According to HSEsol, stannite Cu2ZnGeTe4 has a calculated energy band gap of 0.45 eV.
At the GW (G0W0 from PBEsol) level, BeSO4 (I-4) (at 3 GPa) shows a calculated energy band gap of 10.48 eV.
According to PBEsol+DMFT, RhAl3 (P4/nmm) has a calculated energy band gap of 0.00 eV.
At the HSE03+SOC level, KLu2NbO6 (R3) shows a calculated energy band gap of 5.03 eV.
According to HISS, rock-salt GaN (Fm-3m) has a calculated energy band gap of 2.70 eV. In experiments on GaN (P63mc), the band gap is 3.39 eV (bulk).
According to DFT-HSE06, YTiB4 (Immm) (lattice fixed to that of YZrB4) has a calculated energy band gap of 0.00 eV.
At the optB88-vdW+SOC level, CrB-type YGe (Cmcm) shows a calculated energy band gap of 0.00 eV. Experiment gives YGe (Cmcm) a band gap of 0 eV (metallic, no gap).
According to DFT-HSE06, ZrAu (P4/nmm) has a calculated energy band gap of 0.00 eV.